We ran r2SCAN on a PdInSn(11-20) slab [No. 156] (film thickness 5.1 Å) (remark: doubtful: it includes the strain energy of another functional's geometry) and found that its E_surf is 0.73 J/m2.

When a WZ indium phosphide(11-20) slab (film thickness 8.3 Å) is calculated with CHGNet 0.3.0+D3(BJ) (machine-learned potential), the E_surf is 0.39 J/m2. As measured, InP (F-43m) has a surface energy of 0.86 J/m² (single crystal, (110) face, indentation bend fracture).

We ran MACE-MPA-0 (machine-learned potential) on the (001) surface of MnP-type NiSi [Pnma] (14.0 Å film) and found that its E_surf is 1.89 J/m2.

We ran PET-OMat-S (machine-learned potential) on the (110) surface of Li3Ag [Fm-3m] (6.8 Å film) and found that its E_surf is 0.56 J/m2.

When a (001) slab of lithium (Li) [No. 225] (film thickness 15.1 Å) is calculated with SCAN, the E_surf is 0.49 J/m2.

When a Co2ZrSi2(100) slab [No. 139] (film thickness 7.4 Å) is calculated with MACE-MPA-0 (machine-learned potential), the E_surf is 2.34 J/m2.

When the (111) surface of CaF2 [Fm-3m] (15.7 Å film) is calculated with r2SCAN, the E_surf is 0.49 J/m2. Experiment gives it a surface energy of 0.45 J/m² (single crystal, (111) face, low temperature, cleavage).

When a ZrOSe(100) slab [No. 129] (film thickness 9.1 Å) is calculated with PBE (remark: doubtful: it includes the strain energy of another functional's geometry), the E_surf is 0.77 J/m2.

We ran RPBE on a W2Ni(101) slab [No. 139] (film thickness 8.9 Å) and found that its E_surf is 2.63 J/m2.

We ran SevenNet-0 (machine-learned potential) on a D023 zirconium trialuminide(100) slab (film thickness 10.0 Å) and found that its E_surf is 1.52 J/m2.

When the (010) surface of LiSr2Ge3 [Pnnm] (5.9 Å film) is calculated with PBEsol, the E_surf is 0.44 J/m2.

We ran PBEsol on the (11-20) surface of BaCa2Sb2 [P-3m1] (10.2 Å film) (remark: doubtful: it includes the strain energy of another functional's geometry) and found that its E_surf is 0.70 J/m2.

We ran PBEsol on a Ru3Pt(100) slab [No. 44] (film thickness 6.8 Å) and found that its E_surf is 3.30 J/m2.

When an orthorhombic barium iodide(001) slab [No. 62] (film thickness 5.3 Å) is calculated with SevenNet-0 (machine-learned potential), the E_surf is 0.02 J/m2.

When a W2MoSi6(100) slab [No. 69] (film thickness 9.1 Å) is calculated with PBE, the E_surf is 2.23 J/m2.

We ran PBEsol on an ordered Rb0.5K0.5Cl(110) slab [No. 123] (film thickness 9.4 Å) (remark: doubtful: it includes the strain energy of another functional's geometry) and found that its E_surf is 0.10 J/m2.